Simulation summary

According to vdW-DF-cx, cubic Mo₆CuAl (space group Pm3̄) (remark: doubtful) has an electronic DOS in a window of about ±0.2 eV centered on the Fermi energy of 0.626 states/eV per atom.